DFT results

r²SCAN+rVV10 shifted to the HSE06 gap gives C16H6F4N4 [P21/c] a calculated onset above band gap of 0.00 eV, an onset of direct absorption at 10 per μm of 3.55 eV, a direct absorption at 589 nm of 0.00 per μm and an efficiency of an ideal solar cell 0.5 μm thick by direct absorption of 1.1 %.

r²SCAN+U shifted to the HSE06 gap predicts that Tl3Mn2VF9 [P-3m1] has a calculated onset above band gap of 1.35 eV, an onset of direct absorption at 10 per μm of 5.64 eV, a direct absorption at 589 nm of 0.00 per μm and an efficiency of an ideal solar cell 0.5 μm thick by direct absorption of 3.0 %.